Calculated properties

SrPb2USe6 in R3 / r²SCAN+rVV10 / V/N: 31 Å³/atom